Computed values

Dy9Y6H4O15F11 [Cm] was studied in HSE06 (remark: 4f levels left out), where its computed band-gap energy equals 5.61 eV.

Li23CuHf12O36 [C2] was studied in r2SCAN, where its bulk modulus equals 115 GPa.

Within r2SCAN+rVV10, CsCuTe [P213] is found to have a computed band-gap energy of 1.57 eV.

BaCdAlF7 [P2/c] was studied in r2SCAN+rVV10, where its shear modulus equals 30 GPa and its Young's modulus equals 80 GPa.

Gd4Cr4SiO20 [C2/m] was studied in r2SCAN, where its shear modulus equals 34 GPa and its Young's modulus equals 91 GPa.

Within r2SCAN, a neutral O vacancy in BiIn3(BO3)4 [R-3c] is found to have a ΔM_tot per vacancy of 0.00 μB.

Within r2SCAN, LaTaC2 [Pnma] is found to have a bulk modulus of 151 GPa.

Within r2SCAN, CoNi5Ge3 [P63/mcm] is found to have a volume per atom of 11.5 A^3/atom.